the reaction Ir(C2H4)2(Cp)* → Ir(C2H4)2* + (Cp)* on Ir(211) precovered with 1.6 (Cp) per nm², 1.82 nm² cell by rev-vdW-DF2 (remark: the barrier may be too high, as the path starts above the reactants' lowest state; the saddle has no imaginary mode on a rigid slab) -> Ir–C distance in the transition state, breaking bond 2.50 Å, net Bader charge on the adsorbate in the activated complex -0.49 e, zero-point energy contribution to the forward activation barrier -0.12 eV